Ir2La2Ca3 (C2/m)
functional: DFT-r2SCAN
enthalpy of formation: -0.5 eV atom⁻¹

SiO2 (silica) (Imma)
functional: DFT-r2SCAN
enthalpy of formation: -3.0 eV atom⁻¹
lab value: SiO2 (α-tridymite): formation enthalpy = -909.06 kJ/mol, or -3.1406 eV/atom (298 K)

SnInAu2 (Pmmn)
functional: DFT-r2SCAN
enthalpy of formation: -0.2 eV atom⁻¹

Ga3Pt4La2As (P-4m2)
functional: DFT-r2SCAN
enthalpy of formation: -1.1 eV atom⁻¹

U3O8 (triuranium octaoxide) (Cmmm)
functional: r2SCAN+U
enthalpy of formation: -3.4 eV atom⁻¹
lab value: U3O8 (orthorhombic, Amm2): formation enthalpy = -3574.8 kJ/mol (298 K)

VCs6P4 (P6_3mc)
functional: r2SCAN+rVV10
enthalpy of formation: -0.5 eV atom⁻¹

Co2P5O15 (P2/c)
functional: r2SCAN+U
enthalpy of formation: -2.2 eV atom⁻¹

Ru4FeHf3 (P4/mmm)
functional: DFT-r2SCAN
enthalpy of formation: -0.6 eV atom⁻¹

C12H14N2O3S (P-1)
functional: r2SCAN+rVV10
enthalpy of formation: -0.2 eV atom⁻¹

PuCs4O5 (I4)
functional: r2SCAN+U
enthalpy of formation: -2.1 eV atom⁻¹

NiAsS (Pca21)
functional: DFT-r2SCAN
enthalpy of formation: -0.4 eV atom⁻¹

MgRb3I5 (I4/mcm)
functional: r2SCAN+rVV10
enthalpy of formation: -1.6 eV atom⁻¹

Ca3MgZn8 (R3m)
functional: DFT-r2SCAN
enthalpy of formation: -0.2 eV atom⁻¹

ZrSrRb2Se4 (P2/m)
functional: r2SCAN+rVV10
enthalpy of formation: -1.7 eV atom⁻¹

Re4Hf9Si (P6_3/mmc)
functional: DFT-r2SCAN
enthalpy of formation: -0.4 eV atom⁻¹

Sn2RuSc8 (Immm)
functional: DFT-r2SCAN
enthalpy of formation: -0.5 eV atom⁻¹

PdZr2Ge2 (C2/m)
functional: DFT-r2SCAN
enthalpy of formation: -0.9 eV atom⁻¹

HgNa2GeBr6 (R3)
functional: r2SCAN+rVV10
enthalpy of formation: -1.0 eV atom⁻¹

NiScAs (Pnma)
functional: DFT-r2SCAN
enthalpy of formation: -1.1 eV atom⁻¹

PdSrP2O7 (Imma)
functional: DFT-r2SCAN
enthalpy of formation: -2.4 eV atom⁻¹

Ru2NbZr (P4/mmm)
functional: DFT-r2SCAN
enthalpy of formation: -0.5 eV atom⁻¹

LaRhZn (C2/m)
functional: DFT-r2SCAN
enthalpy of formation: -0.7 eV atom⁻¹

Ru5Nb2MgB2 (P4/mbm)
functional: DFT-r2SCAN
enthalpy of formation: -0.4 eV atom⁻¹

Mn3Mo3N (Fd-3m)
functional: DFT-r2SCAN
enthalpy of formation: -0.2 eV atom⁻¹